Computed values

## amorphous Si3N4 with 4.3 NH2 and 4.3 NH per 100 Å² of surface, bis(ethylcyclopentadienyl)ruthenium adsorbed on a full inhibitor layer of 2,2,6,6-tetramethyl-3,5-heptanedione (enol) (bound by Hthd + NH2* → C11H19O2* + NH3; 1.7 per nm²), less one molecule per cell,, 1.16 nm² supercell
r2SCAN+rVV10 results
remark: not checked against measurements; crowded by its periodic images; one patch of a glass that a learned potential made; the reference layer relaxed to a lower form; the slab has a lower form
non-dissociative adsorption energy (negative if bound): -1.05 eV

## amorphous TiO2 with 4.1×10¹⁴ OH/cm², MoO2Cl2 adsorbed on a full inhibitor layer of aniline (bound by aniline + OH* → C6H6N* + H2O; 2.7 per nm²), 1.46 nm² supercell
rev-vdW-DF2//r2SCAN+rVV10 results
remark: not checked against measurements; one patch of a glass that a learned potential made
non-dissociative adsorption energy (negative if bound): -1.19 eV

## clean Ru(0001), H2O adsorbed on a full inhibitor layer of ethanethiol (bound by EtSH → C2H5S* + ½ H2; 6.3 per nm²), 1.57 nm² supercell
rev-vdW-DF2//r2SCAN+rVV10 results
remark: r2SCAN+rVV10 missed its lab check on layers' densities and losses
non-dissociative adsorption energy (negative if bound): -0.04 eV

## clean Mo(110), tricarbonyl(trimethylenemethane)ruthenium adsorbed on a full inhibitor layer of bis(dimethylamino)dimethylsilane (bound by SiMe2(NMe2)2 → SiC6H17N2* + ½ H2; 2.0 per nm²), 1.54 nm² supercell
optB88-vdW//r2SCAN+rVV10 results
remark: not checked against measurements; it binds more strongly between the inhibitors
non-dissociative adsorption energy (negative if bound): -0.60 eV

## amorphous SiO2 with 4.1×10¹⁴ OH/cm², tricarbonyl(1,3-cyclohexadiene)ruthenium adsorbed on a full inhibitor layer of bis(dimethylamino)dimethylsilane (bound by SiMe2(NMe2)2 + H* → SiC4H12N* + C2H7N; 2.1 per nm²), less one molecule per cell,, 1.45 nm² supercell
r2SCAN+rVV10 results
remark: not checked against measurements; one patch of a glass that a learned potential made; the reference layer relaxed to a lower form; the slab has a lower form
non-dissociative adsorption energy (negative if bound): -0.71 eV

## amorphous HfO2 with 6.7×10¹⁴ OH/cm², MoO2Cl2 adsorbed on a full inhibitor layer of butylphosphonic acid (bound by BuPO3H2 + OH* → PC4H10O3* + H2O; 3.3 per nm²), 1.19 nm² supercell
rev-vdW-DF2//r2SCAN+rVV10 results
remark: not checked against measurements; includes a rearrangement of the surface; one patch of a glass that a learned potential made; the reference layer relaxed to a lower form
non-dissociative adsorption energy (negative if bound): -0.51 eV

## bare W(110), isopropoxodimethylaluminium adsorbed on a full inhibitor layer of acetylacetone (enol) (bound by Hacac → C5H7O2* + ½ H2; 2.7 per nm²), 1.48 nm² cell
optB88-vdW//r2SCAN+rVV10 results
remark: not checked against measurements
non-dissociative adsorption energy (negative if bound): -0.70 eV

## TiN (100), bare, MoOCl4 adsorbed on a full inhibitor layer of acetylacetone (enol) (bound by Hacac → C5H7O2* + ½ H2; 3.4 per nm²), less one molecule per cell,, 1.78 nm² supercell
rev-vdW-DF2//r2SCAN+rVV10 results
remark: not checked against measurements; its electronic state is in doubt
non-dissociative adsorption energy (negative if bound): -2.46 eV